DFT results

When YScTaNbO8 (space group P2) is calculated with DFT (LDA) (remark: doubtful: it includes the strain energy of another functional's geometry), the formation energy referenced to the P2 phases of YScTa$_{2}$O$_{8}$ and YScNb$_{2}$O$_{8}$ is -0.174 meV/atom.